HISS gives interstitial H near the interface of SiO2 on the polar faces of 4H-SiC (model 3) (5.0 Å into the 4H-SiC from interface 1, the Si face, (0001), of 4H-SiC against SiO2, bonded to 1 C + 1 Si at charge +1, bonded to 4 Si at charge -1) (remark: one site in one model; its depth differs with its charge; the same calculation in HSE06 missed its lab check) an E(+1/-1) − EV in terms of the 4H-SiC valence band edge of 2.20 eV.